DFT results

Q: What does LAK on r2SCAN geometries give for an O atom (bonded to 1 Ga and 3 Zn; 3.69 Å from the defect) at interstitial H (charge -1; as H on metal; nearest metals Ga at 1.5 Å, Ga at 2.8 Å, Zn at 3.0 Å, Ga at 3.1 Å and Zn at 3.7 Å) in InGaZnO4 (amorphous, low density, 5.24 g/cm³) (remark: such values missed their lab check; a learned potential made the glass; usually not the lowest form at this charge)?
A: The ¹⁷O quadrupole coupling constant (C_Q) is 2.39 MHz.

Task: estimate the r2SCAN+rVV10 result for a freestanding 2H-phase WS2 monolayer with one W atom replaced by S under 4% in-plane biaxial tension (remark: not checked against measurements).
Answer: formation energy when neutral (from α-S and bcc W) 5.08 eV, neutral-state formation energy at the W-rich chemical potential limit 6.28 eV and neutral-state formation energy at the S-rich chemical potential limit 2.69 eV